DFT results

Er-Pd-Pt compound ErPdPt$_2$ [P4/mmm] by PBE -> atomic volume 17.2 Å3/atom